Simulation summary

[HSE06 on r²SCAN+rVV10 geometries] polar orthorhombic (Pca21) Hf0.5Zr0.5O2 with Mg on 6.25% of the cation sites and compensating vacancies on 3.12% of the O sites, (111) film at -2% biaxial strain, one quasi-random Hf15Zr15Mg2O62 cell, lowest unconstrained path found for polarization reversal in 32 formula units: calculated band gap (at the transition state) = 5.52 eV
[rev-vdW-DF2 with spin-orbit coupling] SeWS/SWSe bilayer of Janus WSSe in the AbA BcB configuration, under 1 GPa of vertical compressive stress, atomic planes lettered upward, capitals mark anions (remark: not checked against measurements): calculated band gap = 0.87 eV
[DFT-LDA] 1L Al2SeTe2 (α-In2Se3 prototype, bottom→top Se-Al-Te-Al-Te), reversed polarity (4-fold metal at top), cell clamped to the polar one (4-fold metal at bottom) (remark: not checked against measurements): calculated band gap = 0.88 eV
[GGA-PBEsol] layered hexagonal (held flat) Al0.67Sc0.33N with Y on 16.7% of the cation sites, clamped to the wurtzite phase's (0001) plane at +3% biaxial strain, one quasi-random Al24Sc16Y8N48 cell (remark: the same calculation in HSE06 missed its lab check): calculated band gap (counting any defect levels) = 0.97 eV
[HSE06 on r²SCAN+rVV10 geometries] Ca-doped zinc-blende ZnO (41.7% of cations replaced), fully relaxed, single Zn28Ca20O48 SQS (remark: this method missed its lab check): calculated band gap (counting any defect levels) = 3.49 eV
[HSE06 on r²SCAN+rVV10 geometries] zinc blende AlN with Zn on 12.5% of the cation sites and Sn on 12.5% of the cation sites, stress-free, one quasi-random Al36Zn6Sn6N48 cell (remark: this method missed its lab check): calculated band gap (counting any defect levels) = 2.91 eV
[r²SCAN+rVV10] perovskite-type SrZrO3 with 2 Sr replaced by K and 1 O removed, per 8 formula units, unstressed, most stable arrangement identified, Pm space group (remark: not checked against measurements): calculated band gap = 3.26 eV
[GGA-PBEsol] antipolar Pbca-ZrO2 with 6.25% of the host cations replaced by indium and 1.56% of the oxygen sites left vacant to compensate, on a (111) polar-phase template at 0% epitaxial strain, in its own energetically favored orientation, one Zr30In2O63 quasirandom configuration (remark: not checked against measurements): calculated band gap (counting any defect levels) = 3.43 eV